Computed values

theta-Al$_{2}$O$_{3}$, hafnium replacing aluminum, minimum-energy configuration at every charge state by r2SCAN (remark: not checked against measurements) => (1-/0) charge transition level above the VBM 5.04 eV, pressure coefficient of ε(0/-1) − E$_{V}$ 8 meV/GPa, pressure coefficient of the (0/-1) transition level relative to the conduction band, as depth below the CBM 37 meV/GPa
wurtzite GaN (space group P6$_{3}$mc, No. 186), mercury replacing gallium, spin-polarized, total moment 1 μB at charge state 0 and 0 μB at charge state -1 by DD-r²SCAN => (1-/0) charge transition level above the VBM 0.96 eV, (1-/0) charge transition level below the CBM 2.73 eV [measured: GaN (P63mc): defect level above the valence band = 0.4 eV (for Hg, acceptor, approximate, from broad PL band assuming conduction band to acceptor recombination, photoluminescence)]